the gas-phase silylation TaH3Cp2 + SiH4 → TaH3(SiH3)Cp + CpH was studied in transition-state theory with Eckart tunneling on PW6B95-D3(BJ)//ωB97X-D3(BJ) (remark: not checked against measurements), where its log₁₀ of the rate coefficient in cm³ molecule⁻¹ s⁻¹ at 100 °C in the high-pressure limit equals -43.8, its log₁₀ of the rate coefficient in cm³ molecule⁻¹ s⁻¹ at 200 °C in the high-pressure limit equals -35.9, its log₁₀ of the rate coefficient in cm³ molecule⁻¹ s⁻¹ at 300 °C in the high-pressure limit equals -31.4 and its log₁₀ of the rate coefficient in cm³ molecule⁻¹ s⁻¹ at 400 °C in the high-pressure limit equals -28.6.

An ordered monolayer of the phosphonic acid C18H39O3P (R-PO(OH)2 → RPO3H* + ½ H2, R = octadecyl) on (0001) face of bare titanium (grafting density 3.85 molecules/nm², 2 per simulation cell) was studied in BEEF-vdW on rev-vdW-DF2 geometries (remark: this kind of calculation missed its lab check; r2SCAN+rVV10's magnetism here may be an artefact; such changes were mostly too negative; a packing that reacted further is lower, so the layer may not last; without spin, though the layer may be magnetic), where its ΔWF upon coating equals -2.15 eV.

Within r²SCAN+rVV10, ZrN(100) slab, initially bare, with F surface coverage of 28.6 atoms per square nanometre (0.84 nm^2 surface supercell) (remark: a rebuilt layer, which a real surface needn't reach; its electronic state is in doubt; the slab may be too thin) is found to have a Φ of 5.65 eV and a change in work function from the unmodified surface of 3.36 eV.

Rh(acac)3(ads) → Rh(CH3C(O)CHC(CH2)O)(acac)2(ads) + H(ads) on Si-precovered Rh(211) (4.5 Si/nm²) (1.78 nm² cell, acac: acetylacetonate) was studied in rev-vdW-DF2 (remark: this method missed its lab check on clean surfaces' barriers), where its activation energy from the adsorbed reactant equals 0.55 eV, its transition-state energy relative to the gas-phase reactant equals -2.28 eV and its ETS(covered) − ETS(clean), both relative to the gas phase equals 0.13 eV.

A surface O atom (bonded to H and Ga, and to Al of the adsorbate; level with the adsorbate-free surface's top heavy atom) beside the adsorbed product of the step O-H* + AlMe3 → O-AlMe2* + CH4 on GaAs(110) slab with each top Ga terminated by a single OH and each top As by a single H (surface coverage 0.74 nm⁻²) was studied in r²SCAN on r²SCAN+rVV10 geometries (remark: the surface is metastable, as it has a lower form; the product may have lower forms), where its ground-state q_Bader(O) equals -1.37 e and its QTAIM charge of O in the presence of the core hole, including the hole's charge equals -0.85 e.

Within r²SCAN on HSE06 geometries, In on Ga's site next to interstitial O in beta-Ga2O3 (C2/m) (charge -1, spin 1/2, on the Ga site with 6 O at a mean 2.00 Å, about C1 symmetry, nucleus: Ga with 5 O at 1.85 to 2.10 Å, 2.1 Å from the atom with the most spin, mean of 2 alike) (remark: this charge is never the stable one) is found to have a ⁶⁹Ga nuclear quadrupole coupling eQV_zz/h of -22.7 MHz and a Voronoi atomic spin population ρ of -0.009 electrons.

a near-interface Ga dangling bond backed by three As, Al2O3 on In0.5Ga0.5As(110) (1.2 Å into the In0.5Ga0.5As from interface 1, the upper (110) face of In0.5Ga0.5As against Al2O3, total charge +1, reaction: Ga-H + H in a bond of the channel → bare Ga + H2) was studied in DFT-HSE06 (remark: one path at one site in one model; the bonds that change differ from those named; not checked against measurements), where its relative TS energy (reference: neutral dangling bond alone + H2 gas + hole at Ev of In0.5Ga0.5As) equals 0.44 eV and its FS energy vs. bare neutral DB, H2(g) and a hole at the In0.5Ga0.5As VB edge equals -0.83 eV.

Within ωB97X-D3(BJ), the gas-phase protolysis Ti(CH3O)Br3 + CH3OH → Ti(CH3O)2Br2 + HBr is found to have a Ti–O internuclear separation for the new bond in the first-listed product of 1.74 Å, a Ti-O Mayer BO (bond formed, product 1) of 1.12, a q_Hirshfeld(Ti) in product 1 of 0.49 e, a r_H–Br (new bond in product 2) of 1.42 Å and a Mayer bond order between the newly bonded H and Br atoms in the second product of 0.99.

Within HSE06 on r²SCAN+rVV10 geometries, perovskite NaTaO3 ((110) film at +2% biaxial strain, space group Pna21) (remark: not checked against measurements) is found to have a calculated band-gap energy of 4.14 eV.

Within DFT-r2SCAN, a Ga atom (bonded to 4 O; 3.16 Å from the defect) at an O vacancy (charge +2; the missing O was bonded to 1 In and 3 Ga; nearest metals Ga at 1.8 Å, Ga at 2.3 Å, In at 2.8 Å, Ga at 3.2 Å and Ga at 3.5 Å) in amorphous ternary oxide containing indium and gallium in a mole ratio of 1 to 2 (remark: such values missed their lab check; a learned potential made the glass) is found to have a ⁷¹Ga QCC (C_Q) of 21.8 MHz and an asymmetry ηQ of the quadrupole coupling tensor of 0.47.

A C atom (in C9H24N3Zr; bonded to 3 H and N; one of 3 alike) of the adsorbed product of the step O-H* + Zr(NEtMe)4 → O-Zr(NEtMe)3* + HNEtMe on La2O3(0001) (hexagonal, hydroxylated, 10.0 OH/nm²) (surface coverage 0.83 nm⁻²) was studied in r²SCAN on r²SCAN+rVV10 geometries (remark: one of several forms of this termination; the surface is metastable, as it has a lower form; the product may have lower forms; a little less sure, as it converged slowly), where its QTAIM charge of C in the presence of the core hole, including the hole's charge equals -0.75 e and its adsorbate Bader electron gain in the core-hole state (overstates charge transfer) equals 0.12.

Within r²SCAN ΔSCF on r²SCAN+rVV10 geometries, a surface Hf atom (bonded to 6 O, and to O of the adsorbate; 1.9 Å below the adsorbate-free surface's top heavy atom) beside intact adsorbed acetic acid on hydroxylated monoclinic HfO2(-111), with 2.3 terminal OH, 2.3 bridging OH and 2.3 H2O per nm² (coverage 0.76 per nm²) (remark: its lab check passed, but had no case like this; at best metastable, as a reacted form is lower; less sure for a transition metal in a compound) is found to have a XPS chemical shift of Hf 4f7/2 from the substrate component of 0.37 eV, an initial-state component of the Hf 4f7/2 binding energy shift with respect to the substrate line of 0.24 eV and a final-state component of the Hf 4f7/2 CLS (referenced to the substrate line) of 0.13 eV.

a free-standing (001) slab of polar orthorhombic (Pca21) ZrO2 with 6 cation layers (bulk P ∥ c, 1 H2O/face taken up in a 27 Å² cell, P+ and P− faces as cut) was studied in r²SCAN on r²SCAN+rVV10 geometries (remark: not checked against measurements; the film left that phase as it relaxed, and what it became depends on the search; sensitive to the arrangement of H), where its vacuum level on the side the polarization points toward minus that on the opposite side equals -0.42 eV.

Within r²SCAN+rVV10, cadmium-doped ZnS, hexagonal BN-like polymorph with planarity enforced, 50% cation-site doping (unstressed, disorder represented by a single Zn24Cd24S48 quasirandom cell) (remark: not checked against measurements) is found to have a unit-cell dimension a of 4.162 Å and a unit-cell dimension along the c axis of 5.760 Å.

Within r²SCAN with semicore states, the 48 In atoms in amorphous ternary oxide containing indium and zinc in a mole ratio of 2 to 1 (melt-quench model no. 4, without defects) (remark: such values missed their lab check, which had only other elements; a learned potential made the glass) is found to have a mean absolute ¹¹⁵In quadrupolar coupling constant C_Q over all sites of 221 MHz, a magnitude of the ¹¹⁵In quadrupole coupling constant C_Q averaged over the 25 atoms with 5 O nearest neighbors of 247 MHz and a magnitude of the ¹¹⁵In quadrupole coupling constant C_Q averaged over the 20 atoms with 6 O nearest neighbors of 189 MHz.

Within rev-vdW-DF2, the band of the antisymmetric C-H stretch of CH3 bonded to Si (6 modes per cell) at the reacting site before the step O-SiMe3* + GaMe3 → O-GaMe2* + SiMe4 (earlier: SiMe3(NMe2) binds at O-H and loses NMe2 as HNMe2) on α-cristobalite SiO2(101) with 4.9 single silanols per nm² (1.6 nm² cell) is found to have a mean internuclear distance r of the bonds taking part in the stretch of 1.103 Å.